Computed values

| Compound | System | Functional | Remark | Transition level above valence band of 4H-SiC (+1/-1) [eV] |
|---|---|---|---|---|
| P on C's site near the interface of SiO2 on the polar faces of 4H-SiC | 1.2 Å into the 4H-SiC from interface 1, the Si face, (0001), of 4H-SiC against SiO2, at a site bonded to 4 Si | TASK | one site in one model; one charge is only metastable; includes a wider rearrangement of the stack; its depth differs with its charge; the same calculation in HSE06 missed its lab check | 3.60 |